Simulation summary

[GFN1-xTB (tight binding)] 1T-TiS₂, +3.6% shear strain between [1-100] and [11-20] (remark: without LO-TO splitting): highest zone-center phonon frequency = 312 cm⁻¹
[PBEsol] orthorhombic TiFe₂Co₂Au [#44], +2% biaxial strain in the (001) plane (remark: doubtful): lowest optical phonon at the zone centre (negative if imaginary) = 119.6 cm⁻¹
[WC] rhombohedral SrAsH [#160]: volume = 21.4 Å³ per atom
[optB86b-vdW] rhombohedral ordered Mg₀.₄Hg₀.₆S [#166]: volume = 19.8 Å³ per atom